Calculated properties

TiMoGe₂Si₂ [Amm2] | GGA-PBEsol (remark: without LO-TO splitting) | highest Γ-point phonon frequency 339 cm-1
TiTa₃Si₂ [Fmm2], (001) biaxial strain, ε = +0.5% | GGA-PBEsol (remark: without LO-TO splitting) | highest Γ-point phonon frequency 436 cm-1
LN-type ZnTiO₃, uniaxial strain ∥ [0001]: -4.5% | GGA-PBEsol (remark: without LO-TO splitting) | highest Γ-point phonon frequency 776 cm-1
Rb2ZnCl2Br2 [I4/mmm] | DFT-LDA (remark: without LO-TO splitting) | highest Γ-point phonon frequency 223 cm-1